## hydroxylated α-cristobalite SiO$_2$(101) with 4.9 single silanols per nm², reaction Y-O-H* + Hf(NMe2)4 → Y-O-Hf(NMe2)3* + HNMe2 (next cycle's ligand exchange; following O-H* + YCp3 → O-Y(C5H5)2* + CpH and then O-Y(C5H5)2* + H2O → O-Y(C5H5)(OH)* + CpH and then O-Y(C5H5)(OH)* + H2O → O-Y(OH)2* + CpH; the grafted Y is bonded to three O and one OH of the surface), A = 1.63 nm² per surface cell
HSE06-D3(BJ)//r²SCAN+rVV10 results
remark: not checked against measurements; a surface group had already gained or lost an atom, unlike in the equation; includes a rearrangement after desorption; other bonds change too; the reference surface relaxed to a lower form; the starting fragment isn't quite the equation's
product desorption energy: -0.63 eV

## Cl/Si(001)-(2×1) with rebonded SB-type steps, reaction H2(g) + Cl* → H* + HCl(g) (exchange with a surface group; the two bonds swap partners) at a surface Si atom that is rebonded to a step, A = 4.73 nm² per surface cell
RPBE//r²SCAN+rVV10 results
remark: not checked against measurements; includes a rearrangement after desorption
product desorption energy: -0.69 eV